Pca2_1 HfO₂ (101) slab in vacuum (6 cation layers), polar axis along c, 3 H₂O adsorbed on each surface and 1 H⁺ transferred from the positive to the negative surface per 36 Å² cell | PBEsol on r2SCAN+rVV10 geometries (remark: not checked against measurements; sensitive to the arrangement of H) | vacuum level difference between the polar faces (positive minus negative) -0.21 eV
Si-doped, O-deficient polar orthorhombic Pca2_1 HfO₂ with Si on 6.25% of cation sites and uncompensated vacancies on 3.12% of O sites, stress-free, one SQS (Hf₃₀Si₂O₆₂), homogeneous switching, polar layers become spacers and spacers become polar | HSE06 on r2SCAN+rVV10 geometries | calculated bandgap energy (at the transition state) 2.6 eV
SiH3(NiPr2) adsorbed on dried amorphous SiO2, with strained, exposed Si and 1.4 free OH per nm², coverage 0.69 per nm², reacted: split into SiC6H16N (on O) and H (on Si), 1 Si-H bond opened | HSE06-D3//r2SCAN+rVV10 (remark: the same calculation in r2SCAN+rVV10 missed its lab check; one small patch, and a learned potential made the glass; the surface is metastable, as it has a lower form; other products may be lower) | reactive chemisorption energy, gas-phase reference (negative = exothermic) -3.55 eV
the gas-phase dissociation W(CO)4(PF3)⁻ → W(CO)4⁻ + PF3 | ωB97M-V//ωB97X-D3(BJ) (remark: not checked against measurements) | D(0 K) 2.16 eV